| Compound | Method | Remark | Result |
|---|---|---|---|
| single rhodium atom on the (100) face of platinum | r²SCAN+rVV10 | functionals disagree on its spin | closest Pt separation at the energetically most favourable adsorption site 2.56 Å; adsorption height at the most stable site, measured from the clean surface's topmost atom 1.61 Å; Bader charge in the most favourable adsorption site 0.26 e; magnitude of the adatom's Hirshfeld magnetic moment (spin only) at the lowest-energy site 1.23 μB |
| single Co adatom on a single pseudomorphic layer of Pt on Ir(111) | r²SCAN+rVV10 | the added element's arrangement is assumed | nearest Pt neighbor distance in the transition-state geometry of the most favorable hop 2.41 Å; zTS − z_top(clean) for the lowest-barrier hop 1.95 Å; Bader charge in the transition state (TS) of the easiest hop 0.58 e; magnitude of the adatom's Hirshfeld spin moment at the transition state of the lowest-barrier hop 2.41 μB |